low-density amorphous InGaZnO4 (4.75 g/cm³), O atom (neighbours Ga at 1.84 Å (which has 4 O), Zn at 1.88 Å (3 O), In at 2.12 Å (5 O); 2.65 Å from the defect) at interstitial H (charge 0; as H on metal; nearest metals Zn at 1.6 Å, Ga at 3.5 Å, Ga at 4.1 Å, Ga at 4.2 Å and In at 4.4 Å)
functional: HSE06 on r2SCAN geometries
remark: a learned potential made the glass; this form is never the stable one in HSE06
¹⁷O Fermi contact term: -38.0 MHz
smallest-magnitude principal value of the ¹⁷O hyperfine tensor: -9.0 MHz
principal ¹⁷O hyperfine coupling constant of intermediate magnitude: -10.0 MHz
principal value of A(¹⁷O) with the largest magnitude: -96.0 MHz